Calculated properties

r2SCAN, harmonic run on SnTh2H4 (I4/mcm) finished: mean force constant of Sn (r2SCAN) = 103 N/m